First-principles data

rock-salt GaAs by GFN1-xTB (tight binding) => longitudinal acoustic velocity (polycrystalline average) 4.044 km s⁻¹, transverse acoustic velocity vT in polycrystalline form 1.976 km s⁻¹, Debye temperature from elastic wave velocities 244.9 K [measured: GaAs (F-43m): longitudinal speed of sound = 5.15 km/s (acoustic velocity for backward Brillouin scattering), transverse speed of sound = 3.35 km/s (300 K), Debye temperature = 360 K (effective value at 300 K)]
Si2CGe (space group R3m, rhombohedral), +1.5% uniaxial strain along [11-20], other dimensions held by GFN1-xTB (tight binding) => density of states within about 0.2 eV of the Fermi energy 0.105 states/eV per atom, total energy per atom referenced to zero strain 1.816 meV per atom, tension-positive uniaxial stress 2.440 GPa
Sn3GeSi2N8 (space group Pm, monoclinic), +2% biaxial strain in the (100) plane by MACE-MPA-0 (machine-learned potential) => cell volume per atom 14 Å^3/atom
Co5Pd intermetallic (space group R32, rhombohedral) by SevenNet-0 (machine-learned potential) => modulus of rigidity (Hill average) 47.99 GPa, Young's modulus (Voigt–Reuss–Hill average) 132.1 GPa, C11 230.6 GPa, C12 163.2 GPa, C13 125.4 GPa, C33 313.1 GPa